DFT results

crystal & space group & system & functional & remark & ballistic conductance per width (Fermi level shifted by -0.2 eV) [G₀/nm] & ballistic conductance per width (Fermi level shifted by -0.1 eV) [G₀/nm] & ballistic conductance per width (Fermi level shifted by +0.1 eV) [G₀/nm] & ballistic conductance per width (Fermi level shifted by +0.2 eV) [G₀/nm] \\
\hline
ruthenium monoaluminide (RuAl) & Pm$\bar{3}$m & freestanding 1.12-nm-thick (111)-oriented thin film, 13 atomic layers, both faces Al-terminated, with 6.5 N atoms/nm² adsorbed in an ordered layer on the top face, 300 K, current along [10-1] & PBEsol on rescaled r2SCAN geometries & not checked against measurements & 10.7 & 9.28 & 7.81 & 6.30 \\